Calculated properties

Q: What does TPSS give for L12 Ni₃In ([110], [001] shear strain component = +5.4%)?
A: The net magnetization is 0.19 μ_B/atom.